{"formula": "ordered Sn1.5Si1.5N4", "sg": "Pm", "xc": "r2SCAN", "atomic volume [A^3/atom]": 13.3}
{"formula": "Sn3Si5C4Ge4", "sg": "P3m1", "xc": "LDA", "electronic DOS in a window of about ±0.4 eV centered on the Fermi energy [states/eV per atom]": 0.188}